| Compound | Space group | Case | lab value | Method | Result |
|---|---|---|---|---|---|
| Cu2MoTi5 | I4/mmm, #139 | - | - | DFT (PBE) | density 6.18 g/cm³; cohesive energy 5.04 eV/atom; states at Fermi level 1.32 per eV per atom |
| vanadium diiodide | Pnma, #62 | transition: Curie | VI2 (CdI2 type, P-3m1): Curie-Weiss temperature = -143 K (from high-temperature susceptibility, magnetic susceptibility) | r2SCAN+rVV10 fit to orders | Curie-Weiss temperature by the fit to orders 79 K; magnon bandwidth by the fit to orders 21 meV; spin-wave stiffness by the fit to orders 44 meV Å² |
| iron oxyfluoride | Pna2_1, #33 | - | FeOF (rutile, P42/mnm): density = 4.55 g/cm³ (single crystal, X-ray density, X-ray cell) | r2SCAN+rVV10 | density 4.80 g/cm³; energy above competing phases 45 meV/atom; cohesive energy 4.99 eV/atom |
| Cu3LaNi4O12 | Im-3, #204 | - | - | DFT (r2SCAN) | density 6.68 g/cm³; energy above competing phases -17 meV/atom; cohesive energy 4.71 eV/atom; states at Fermi level 0.17 per eV per atom |
| YMnFe2Co2 | Imm2 | - | - | DFT (r2SCAN) | net magnetic moment 1.94 μB/atom |
| K2VH7 | P3m1 | - | - | DFT (PBEsol) | net magnetic moment 0.00 μB/atom |
| Cs2Fe2O5Ti | P-42_1m, #113 | - | - | r2SCAN+U | net magnetic moment 0.00 μB/atom |
| Hg4TeI2 | Fmm2 | - | - | rev-vdW-DF2 | volume 34.5 Å³/atom |
| gadolinium oxyhydroxide | P2_1/m, #11 | - | - | DFT (PBE) | density 6.66 g/cm³; cohesive energy 5.63 eV/atom |
| Cl11Co2Tl6 | P1, #1 | - | - | r2SCAN+U | formation energy -1.06 eV/atom |
| AuEuIn | Pnma, #62 | - | - | DFT (PBE) | net magnetic moment 2.35 μB/atom |
| Lu2ZnS4 | Fd-3m | - | - | r2SCAN+rVV10 | net magnetic moment 0.00 μB/atom |
| KErTe2 | R-3m | - | - | DFT (PBE) | formation energy -1.39 eV/atom |
| ferric arsenate | Imma, #74 | - | - | r2SCAN+U | net magnetic moment 0.00 μB/atom |
| Ag7Gd3In2 | I4/mmm, #139 | - | - | DFT (r2SCAN) | volume 21.2 Å³/atom |
| Zr2C | P-3m1 | - | - | rev-vdW-DF2 | density 6.28 g/cm³; energy above competing phases 57 meV/atom; states at Fermi level 0.58 per eV per atom |
| CsFeO2 | P6_3mc, #186 | element: Fe | - | r2SCAN, contact part | contact hyperfine field at Fe 33.8 T |
| Heusler LuCu2In | Fm-3m | - | - | DFT (PBE) | formation energy -0.30 eV/atom |
| Br5CdCs3 | I4/mcm, #140 | - | - | r2SCAN+rVV10 | density 4.29 g/cm³; energy above competing phases 10 meV/atom; cohesive energy 2.95 eV/atom |
| Cs2H4Sr | I4/mmm, #139 | - | - | hybrid DFT (HSE06) | theoretical band gap 3.85 eV |
| PbVO2F3 | Cc | - | - | DFT (PBE) | volume 22.9 Å³/atom |
| Bi2CsF7 | P-3m1, #164 | - | - | DFT (r2SCAN) | formation energy -2.63 eV/atom |
| Br3MgRb | P6_3/mmc, #194 | - | - | hybrid DFT (HSE06) | theoretical band gap 5.23 eV |
| Li11Pd2Pt3 | Pm-3m, #221 | - | - | DFT (r2SCAN) | net magnetic moment 0.00 μB/atom |